cotunnite HfO2 [Pnma], P substituting for O (3-fold site), 1 in 16 by GGA-PBEsol → net spin moment of the cell 1 μB, largest spin moment on one atom 0.388 μB
Al2Ga5InN2P6 [Cm, monoclinic] by PET-OMAD-S (machine-learned potential) → volume 18.5 Å³/atom
(11-20) 4H-Ag surface [P63/mmc, hexagonal], 5.7 Å thick by HSE03 (remark: doubtful) → density of states within about 0.2 eV of the Fermi level 0.404 states/eV per atom
CuCo3TaTi [R3m, rhombohedral], V_Ti^{×} center, 24 atoms/cell by GGA-PBEsol → density of states within about 0.4 eV of the Fermi level 1.290 states/eV per atom, spin polarisation near the Fermi level -14.69 %, net spin moment of the cell 3.854 μB, largest spin moment on one atom 0.678 μB
Cu2ZnSnSe4 [Fmm2] by HSE → calculated band gap 0.65 eV [experiment: Cu2ZnSnSe4 (kesterite): band gap = 1.0 eV (direct)]
CaNi2Cu4 [I4/mmm], (101) surface, 3.8 Å film by r²SCAN → mean distance to the nearest neighbour 2.403 Å, distance between the film's outermost nuclei 2.240 Å, shortest distance between two atoms 2.285 Å
(11-20) ζ-Ti4N3 surface, 5.9 Å thick by r²SCAN → surface energy 2.89 J/m2
InMo4CrV6 [Imm2, orthorhombic] by GGA-PBEsol → longitudinal speed of sound in a polycrystal 6.114 km/s, transverse speed of sound in a polycrystal 2.927 km/s, elastic Debye temperature 405.9 K
VNb2TaC4 [R-3m] by LDA → density of states within about 0.4 eV of the Fermi level 0.420 states/eV per atom
AlAgNiTi3 [I4/mmm, tetragonal] by HSE (remark: doubtful: it includes the strain energy of another functional's geometry) → formation energy -0.12 eV/atom
Tl3Cs2Cl5 [C2/m, monoclinic] by GGA-PBEsol → formation energy -1.38 eV/atom
CdAt2 [R-3m, rhombohedral], 2D slab, 1 monolayer by rVV10 → ionization potential 5.87 eV
GaNi14Cr [P4/mmm, tetragonal], Ga_Ni^{×} center (site 2 of 5), 32 atoms/cell by r²SCAN → mean outward shift of the defect site's first shell of neighbours 0.028 Å, largest shift of a host atom 0.034 Å
NpSeO5 [P21/m, monoclinic], 2D slab, number of layers: 2 by r2SCAN+D3(BJ) → magnetic moment 0.14 μB/atom
Ni2PtCo3 [P3m1, trigonal] by PET-OMat-S (machine-learned potential) → lowest optical phonon at the zone centre (negative if imaginary) 61.10 cm⁻¹
(001) TiO2 surface [Pnma, orthorhombic], 4.5 Å thick by WC (remark: doubtful: it includes the strain energy of another functional's geometry) → surface energy 0.83 J/m2 [experiment: TiO2 (rutile, P42/mnm): mean surface energy = 2.2 J/m² (calorimetry)]